DFT results

Calculations on Ti substituting for Al at the Σ3 (111)[1-10] symmetric tilt grain boundary in CsCl-type NiAl (1.76 solute atoms per nm²) with r²SCAN yield a shortest Ti-Ni contact of 2.40 Å, a shortest Ti-Al contact of 2.91 Å, a net atomic charge of the Ti solute from Bader analysis of 1.40 e and a normal expansion relative to the clean grain boundary of 0.01 Å.